DFT results

Au3AgIn5 in I-4m2, (100) surface, 9.2 Å film | vdW-DF3-opt2 | density of states within about 0.2 eV of the Fermi energy 0.413 states/eV per atom
Al2 Ru1 in Fddd, (001) facet, thickness t = 6.6 Å | optB86b-vdW (remark: doubtful: it includes the strain energy of another functional's geometry) | specific surface energy 2.2 J m-2